DFT results

orthorhombic ScAlN2(110) [wurtzite (10-10)] covered by cubic InP(110), lattice match 2 | r2SCAN+rVV10 | work of interfacial separation 1.21 J/m² | shortest interatomic distance across the interface 1.76 Å | interface dipole 1.68 eV
rhombohedral BaTiO3(11-20) grown on tetragonal Mg2NF(001) | r2SCAN+rVV10 with HSE06 band edges | valence-band offset (BaTiO3 minus Mg2NF) -2.19 eV | conduction-band offset (BaTiO3 minus Mg2NF) -2.20 eV